First-principles data

| Formula | Space group | Case | Functional | Remark | Enthalpy of formation [eV/atom] |
|---|---|---|---|---|---|
| KLiNb2O6 | R3 | - | PBE | - | -2.57 |
| Sn2ZrTiO6 | Pmm2 | - | SevenNet-l3i5 (machine-learned potential) | - | -2.32 |
| MoSSe | P3m1 | - | PBE+D3(BJ) | - | -0.83 |
| Pb₂Sn₂S₃Se | Cm | - | LDA | - | -0.61 |
| HfTiNbN₃ | P3m1 | - | PBEsol | - | -1.66 |
| Sn₃S₂Se₄ | P3̄m1 | P-3m1 order with 33% unlike pairs | SevenNet-0 (machine-learned potential) | doubtful: it includes the strain energy of another functional's geometry | -0.35 |
| AlGaP₂ | P4̄m2 | - | PBE | - | -0.52 |
| WSe₃ | Pm3̄m | - | PBE | - | 0.21 |